{"compound": "Mo2Ti2SeTe7", "space_group": "#156", "system": "Bi at the Te position (site 2 of 7), 1 in 21", "method": "r2SCAN+SOC", "DOS near EF (about ±0.4 eV) [states/eV per atom]": 0.381}
{"compound": "BiPdMg4", "space_group": "#15", "system": "neutral Mg-site vacancy (4-fold site), 24-atom cell", "method": "HISS", "DOS near EF (about ±0.4 eV) [states/eV per atom]": 0.279}
{"compound": "Hf3Te2", "space_group": "#139", "system": "Bi at the Hf position (13-fold site), 1 in 15", "method": "r2SCAN+D3(BJ)", "DOS near EF (about ±0.4 eV) [states/eV per atom]": 0.497}
{"compound": "CrV5", "space_group": "#65", "system": "neutral vanadium-site vacancy (site 1 of 3), 24-atom cell", "method": "DFT (PBEsol)", "DOS near EF (about ±0.4 eV) [states/eV per atom]": 1.409}
{"compound": "InPdTi2", "space_group": "#123", "system": "Ag at the Pd position, 1 in 8", "method": "WC", "DOS near EF (about ±0.4 eV) [states/eV per atom]": 1.189}
{"compound": "Mg15Si", "space_group": "#187", "system": "neutral Mg-site vacancy (site 2 of 5), 48-atom cell", "method": "DFT (r2SCAN)", "DOS near EF (about ±0.4 eV) [states/eV per atom]": 0.369}
{"compound": "Pd3La2MgAs4", "space_group": "#115", "method": "r2SCAN+SOC", "DOS near EF (about ±0.4 eV) [states/eV per atom]": 0.326}
{"compound": "Sc5SeS4", "space_group": "#166", "system": "Cl at the Se position, 1 in 4", "method": "BLYP", "DOS near EF (about ±0.4 eV) [states/eV per atom]": 0.575}
{"compound": "GaZn3Sr", "space_group": "#107", "system": "neutral native Zn interstitial, 25-atom cell", "method": "WC", "DOS near EF (about ±0.4 eV) [states/eV per atom]": 0.375}
{"compound": "Mg3Sc4Cu", "space_group": "P4/mmm", "system": "Li substituting for Mg (13-fold site), 1 in 12", "method": "DFT (PBEsol)", "DOS near EF (about ±0.4 eV) [states/eV per atom]": 1.099}
{"compound": "ZnPd2Ni4Mo", "space_group": "#115", "method": "BEEF-vdW", "DOS near EF (about ±0.4 eV) [states/eV per atom]": 0.809, "ΔE_mix vs. P4/mmm MoPd6Zn and P4/mmm MoNi6Zn [meV per atom]": 38.60}
{"compound": "Al5Ti2Zr", "space_group": "#139", "system": "Ge at the Al position (next to 8 Al and 4 Zr), 1 in 25", "method": "hybrid DFT (HSE06)", "DOS near EF (about ±0.4 eV) [states/eV per atom]": 0.363}
{"compound": "Ti14LaSe12", "space_group": "#8", "method": "optPBE-vdW", "DOS near EF (about ±0.4 eV) [states/eV per atom]": 0.829}
{"compound": "Al5NiTi", "space_group": "#123", "system": "Pt at the Ni position, 1 in 4", "method": "DFT (PBEsol)", "DOS near EF (about ±0.4 eV) [states/eV per atom]": 0.487}
{"compound": "ZnTi3O", "space_group": "#63", "method": "DFT (LDA)", "DOS near EF (about ±0.4 eV) [states/eV per atom]": 0.768}
{"compound": "PtScMg", "space_group": "#62", "method": "hybrid DFT (HSE06)", "DOS near EF (about ±0.4 eV) [states/eV per atom]": 0.451}
{"compound": "La2NTe", "space_group": "#66", "system": "neutral Te-site vacancy, 32-atom cell", "method": "DFT (PBEsol)", "DOS near EF (about ±0.4 eV) [states/eV per atom]": 0.615}
{"compound": "Pd3Nb", "space_group": "#59", "method": "DFT (PBEsol)", "DOS near EF (about ±0.4 eV) [states/eV per atom]": 0.584}
{"compound": "Pd7Mn", "space_group": "#225", "system": "neutral H interstitial, 32-atom cell", "method": "DFT (PBEsol)", "remark": "not the ground state", "DOS near EF (about ±0.4 eV) [states/eV per atom]": 1.183, "degree of spin polarisation around EF [%]": -1.63, "total magnetic moment per cell [μB]": 23.81, "maximum atom-resolved spin moment [μB]": 4.081}
{"compound": "Ga2ZnCu9", "space_group": "#123", "system": "neutral antisite Cu on the Ga sublattice, 48-atom cell", "method": "hybrid DFT (HSE06)", "DOS near EF (about ±0.4 eV) [states/eV per atom]": 0.225}
{"compound": "strontium disilicide", "space_group": "#164", "method": "DFT (PBEsol)", "DOS near EF (about ±0.4 eV) [states/eV per atom]": 0.245, "GH [GPa]": 37.80, "Hill Young's modulus EH [GPa]": 93.57, "elastic stiffness c11 [GPa]": 136.8, "elastic stiffness c12 [GPa]": 46.77, "elastic stiffness c13 [GPa]": 33.65}
{"compound": "L21 AlCu2Ti", "system": "Si at the Al position, 1 in 8", "method": "r2SCAN+SOC", "DOS near EF (about ±0.4 eV) [states/eV per atom]": 0.434}
{"compound": "AlAg", "space_group": "#166", "method": "r2SCAN+SOC", "DOS near EF (about ±0.4 eV) [states/eV per atom]": 0.256}
{"compound": "tetragonal Cu3AsS4", "system": "Na at the As position, 1 in 4", "method": "DFT (PBEsol)", "DOS near EF (about ±0.4 eV) [states/eV per atom]": 0.508}